DFT results

Within r2SCAN with hybrid band edges, amorphous Ca0.6Ti0.4O1.4 on 4H-SiC (remark: a learned potential made the glass; this method failed a lab check: barrier for electrons) is found to have an electron tunneling barrier of -0.135 eV. HfB2 on AlP(001) was studied in r2SCAN with HSE06 band edges (remark: this method failed a lab check: a barrier's change between two contacts on one III–V crystal; this method failed a lab check: a barrier's change between two nitrides or other such compounds on Si or Ge), where its n-type barrier height equals 0.53 eV and its p-type barrier height equals 1.72 eV. Within r2SCAN with HSE06 band edges, a Tb/ZnSe(110) Schottky junction (remark: this method failed a lab check: a barrier's change between two contacts on one III–V crystal; this method failed a lab check: a barrier's change between two nitrides or other such compounds on Si or Ge; 4f levels left out) is found to have an n-type barrier height of 0.23 eV and a p-type barrier height of 2.06 eV. Within r2SCAN+rVV10 with HSE06 band edges, the cubic ThN(110)/cuprite Cu2O(110) interface (remark: this method failed a lab check: a barrier's change between two metals on one substrate) is found to have an n-type barrier height of 0.67 eV and a p-type barrier height of 1.28 eV. Pm-3m TmMg(110) on C2/m NiPS3(001) was studied in r2SCAN+rVV10 with HSE06 band edges (remark: this method failed a lab check: a barrier's change between two metals on one substrate; 4f levels left out), where its n-type barrier height equals 1.20 eV and its p-type barrier height equals 1.79 eV. a Ni2In/GaSb(001) Schottky junction was studied in r2SCAN with HSE06 band edges (remark: this method failed its lab check), where its n-type barrier height equals 0.34 eV and its p-type barrier height equals 0.20 eV. Within r2SCAN+rVV10 with HSE06 band edges, the hexagonal Ho(10-10)/1:2 ordered perovskite Ba3MgNb2O9(01-11) interface (remark: this method failed a lab check: a barrier's change between two metals on one substrate; 4f levels left out) is found to have an n-type barrier height of 0.20 eV and a p-type barrier height of 4.05 eV. the rutile-type IrO2(110)/calcium ferrite-type SrIn2O4(001) interface was studied in r2SCAN+rVV10 with HSE06 band edges (remark: this method failed a lab check: a barrier's change between two metals on one substrate), where its n-type barrier height equals 1.17 eV and its p-type barrier height equals 2.32 eV. a NiSi/GaSb(110) Schottky junction was studied in r2SCAN with HSE06 band edges (remark: this method failed a lab check: a barrier's change between two contacts on one III–V crystal; this method failed a lab check: a barrier's change between two nitrides or other such compounds on Si or Ge), where its n-type barrier height equals 0.29 eV and its p-type barrier height equals 0.25 eV. Within r2SCAN+rVV10 with HSE06 band edges, the rutile-type RuO2(110)/cubic InSb(110) interface (remark: this method failed a lab check: a barrier's change between two metals on one substrate) is found to have an n-type barrier height of 0.32 eV and a p-type barrier height of -0.23 eV. a WB2/AlGaAs2(110) Schottky junction was studied in r2SCAN with HSE06 band edges (remark: this method failed its lab check), where its n-type barrier height equals 0.87 eV and its p-type barrier height equals 0.87 eV. MgTiO3(0001) covered by Au(111) was studied in r2SCAN+rVV10 with HSE06 band edges, where its n-type barrier height equals 3.27 eV. Within r2SCAN with hybrid band edges, HfO2/GaAs (remark: a learned potential made the glass; this method failed its lab check) is found to have an electron tunneling barrier of 2.20 eV and a hole tunneling barrier of 2.80 eV. In the lab, the interface of GaAs with HfO2 shows a valence band offset of 2.85 eV (GaAs's edge is the higher). In the lab, the interface of HfO2 with GaAs shows a conduction band offset of 1.9 eV (in size). a Lu5Si3/Si(001) Schottky junction was studied in r2SCAN with HSE06 band edges (remark: this method failed its lab check), where its n-type barrier height equals 0.23 eV and its p-type barrier height equals 0.89 eV. Within r2SCAN with HSE06 band edges, an Y/GaAs(110) Schottky junction (remark: this method failed a lab check: a barrier's change between two contacts on one III–V crystal; this method failed a lab check: a barrier's change between two nitrides or other such compounds on Si or Ge) is found to have an n-type barrier height of 0.64 eV and a p-type barrier height of 0.59 eV. In experiments on Y on GaAs, the Schottky barrier for electrons is 0.71 eV (film, 1e+16 carriers per cm³, MOCVD-grown GaAs, metal deposited in UHV, I-V). P-3m1 ZrTe2(0001) on Pnma SrCO3(001) was studied in r2SCAN+rVV10 with HSE06 band edges (remark: this method failed a lab check: a barrier's change between two metals on one substrate), where its n-type barrier height equals 5.15 eV and its p-type barrier height equals 1.25 eV.